DFT results

ScSF in Pnma by DFT (r2SCAN) → lowest optical phonon at the zone centre (negative if imaginary) 90.84 cm⁻¹, mean lattice thermal conductivity at 300 K 5.730 W/(m K), mean lattice thermal conductivity at 300 K with a single isotope of each element 5.739 W/(m K)
CaScZn4 in Pmmm, +2% biaxial strain in the (001) plane, other dimensions held by DFT (PBEsol) → lowest optical phonon at the zone centre (negative if imaginary) 84.69 cm⁻¹